[PBEsol] Ag [Fm-3m], in shear on (111) along [11-2], other stresses relaxed (remark: not checked against measurements): engineering shear strain at the peak stress = 14 %
[r2SCAN] Mo [Im-3m], under (112)[-1-11] shear, all other stress components relaxed (remark: not checked against measurements): engineering shear strain at the peak stress = 17.5 %
[PBEsol] Pt [Fm-3m], under (111)[11-2] shear, all other stress components relaxed (remark: not checked against measurements; sensitive to the electronic smearing): engineering shear strain at the peak stress = 5.8 %
[PBEsol] Al3Sc intermetallic [Pm-3m], L12 structure, in shear on (111) along [1-10], other stresses relaxed (remark: not checked against measurements): engineering shear strain at the peak stress = 19.7 %